Bi2Sb2S3Te3, neutral Bi vacancy in a sheet, 20-atom cell, from the pure elements by optB86b-vdW (remark: doubtful: it includes the strain energy of another functional's geometry) => formation energy 2.70 eV